We ran SevenNet-l3i5 (machine-learned potential) on orthorhombic CsKNb<sub>2</sub>O<sub>6</sub> (Amm2, #38) and found that its lowest optical phonon at the zone centre (negative if imaginary) is 115.5 cm⁻¹.
We ran PET-OMAD-S (machine-learned potential) on hexagonal CuGaSr (P6<sub>3</sub>/mmc, #194) and found that its lowest optical phonon at the zone centre (negative if imaginary) is 67.18 cm⁻¹.
We ran r²SCAN+D3(BJ) on triclinic C<sub>9</sub>H<sub>5</sub>F<sub>3</sub>MoO<sub>3</sub> (P1, #1) and found that its lowest optical phonon at the zone centre (negative if imaginary) is 37.90 cm⁻¹.
We ran DFT-PBEsol on tetragonal CeIn<sub>3</sub>Y<sub>2</sub> (P4/mmm, #123) and found that its lowest optical phonon at the zone centre (negative if imaginary) is 61.74 cm⁻¹.
We ran PET-OMat-S (machine-learned potential) on tetragonal AsLi<sub>2</sub>S<sub>4</sub>Tl (I-42m, #121) and found that its lowest optical phonon at the zone centre (negative if imaginary) is 50.36 cm⁻¹.
We ran SevenNet-l3i5 (machine-learned potential) on monoclinic Al<sub>2</sub>Ga<sub>4</sub>N<sub>5</sub>P (Cm, #8) and found that its lowest optical phonon at the zone centre (negative if imaginary) is 112.7 cm⁻¹.
When cubic CoCuTiZn (F-43m, #216) is calculated with DFT-PBEsol, the lowest optical phonon at the zone centre (negative if imaginary) is 152.5 cm⁻¹.
We ran MACE-MPA-0 (machine-learned potential) on orthorhombic Co<sub>5</sub>Pd<sub>2</sub>W (Fmmm, #69) and found that its lowest optical phonon at the zone centre (negative if imaginary) is 83.02 cm⁻¹.
We ran PET-OMat-S (machine-learned potential) on trigonal Mg<sub>3</sub>Pt<sub>2</sub> (P-3m1, #164) and found that its lowest optical phonon at the zone centre (negative if imaginary) is 84.70 cm⁻¹.
When rock salt CTa (ε<sub>biax</sub> = +1.6% in the (001) plane, all other strains zero) is calculated with MACE-MPA-0 (machine-learned potential), the lowest optical phonon at the zone centre (negative if imaginary) is 384.8 cm⁻¹.
We ran MACE-MPA-0 (machine-learned potential) on rhombohedral Ga<sub>3</sub>GeRh<sub>4</sub> (R3, #146) and found that its lowest optical phonon at the zone centre (negative if imaginary) is 101.8 cm⁻¹.
When La2ZnPtO6 (P21/c) is calculated with MACE-MPA-0 (machine-learned potential), the lowest optical phonon at the zone centre (negative if imaginary) is 67.40 cm⁻¹.
When rhombohedral AsC<sub>4</sub>HfZr<sub>7</sub> (R3m, #160) is calculated with DFT-PBEsol, the lowest optical phonon at the zone centre (negative if imaginary) is 126.0 cm⁻¹.
We ran DFT-PBEsol on hexagonal B<sub>2</sub>Ta (+1.2% uniaxial deformation along [11-20]) and found that its lowest optical phonon at the zone centre (negative if imaginary) is 395.8 cm⁻¹.
We ran WC on trigonal Al<sub>3</sub>NP<sub>2</sub> (P3m1, #156) and found that its lowest optical phonon at the zone centre (negative if imaginary) is 87.27 cm⁻¹.
When tetragonal GaPd<sub>2</sub>Pt (P4/mmm, #123) is calculated with PET-OMat-S (machine-learned potential), the lowest optical phonon at the zone centre (negative if imaginary) is 98.26 cm⁻¹.
When monoclinic Fe<sub>7</sub>O<sub>12</sub>Si<sub>2</sub> (C2/c, #15) is calculated with MACE-MPA-0 (machine-learned potential) (remark: doubtful), the lowest optical phonon at the zone centre (negative if imaginary) is 74.52 cm⁻¹.
We ran PET-MAD-S 1.6 (machine-learned potential) on K5HF4 (R-3m) and found that its lowest optical phonon at the zone centre (negative if imaginary) is 59.72 cm⁻¹.
When orthorhombic Co<sub>13</sub>Fe<sub>3</sub> (Amm2, #38) is calculated with MACE-MPA-0 (machine-learned potential), the lowest optical phonon at the zone centre (negative if imaginary) is 94.80 cm⁻¹.
When In2PbC (P63/mmc) is calculated with HISS, the lowest optical phonon at the zone centre (negative if imaginary) is 17.85 cm⁻¹.
When orthorhombic Ba<sub>3</sub>Co (Cmmm, #65) is calculated with DFT-PBEsol, the lowest optical phonon at the zone centre (negative if imaginary) is -58.53 cm⁻¹.
We ran DFT-PBEsol on orthorhombic InMnSi (Pnma, #62) and found that its lowest optical phonon at the zone centre (negative if imaginary) is -53.66 cm⁻¹.
We ran PET-OMAD-S (machine-learned potential) on SrPt2AlGe (P4/nmm) and found that its lowest optical phonon at the zone centre (negative if imaginary) is 54.09 cm⁻¹.
We ran DFT-PBEsol on tetragonal AsCuN<sub>2</sub> (I-42d, #122) and found that its lowest optical phonon at the zone centre (negative if imaginary) is 94.50 cm⁻¹.
When Sc6Zn5In (Cmmm) is calculated with PET-MAD-S 1.6 (machine-learned potential), the lowest optical phonon at the zone centre (negative if imaginary) is 60.62 cm⁻¹.
We ran MACE-MPA-0 (machine-learned potential) on ScPt2Sn (Cmcm) and found that its lowest optical phonon at the zone centre (negative if imaginary) is 62.22 cm⁻¹.
When rhombohedral AlMo<sub>3</sub>Nb<sub>3</sub>Ta (R3, #146) is calculated with MACE-MPA-0 (machine-learned potential), the lowest optical phonon at the zone centre (negative if imaginary) is 89.89 cm⁻¹.
We ran PET-OMat-S (machine-learned potential) on monoclinic ordered In<sub>0.4</sub>Ga<sub>0.6</sub>As (Cm, #8) and found that its lowest optical phonon at the zone centre (negative if imaginary) is 46.91 cm⁻¹.
We ran PET-OMat-S (machine-learned potential) on Fe4Pd4Ni5 (I4/m) and found that its lowest optical phonon at the zone centre (negative if imaginary) is 95.65 cm⁻¹.
When tetragonal GaNi<sub>3</sub>Pt<sub>4</sub> (I4/mmm, #139) is calculated with MACE-MPA-0 (machine-learned potential), the lowest optical phonon at the zone centre (negative if imaginary) is 71.17 cm⁻¹.
When tetragonal Co<sub>2</sub>FeIn (P4/mmm, #123) is calculated with DFT-PBEsol, the lowest optical phonon at the zone centre (negative if imaginary) is 92.68 cm⁻¹.
We ran SevenNet-0 (machine-learned potential) on trigonal Bi<sub>2</sub>CF<sub>2</sub> (P-3m1, #164) and found that its lowest optical phonon at the zone centre (negative if imaginary) is -129.9 cm⁻¹.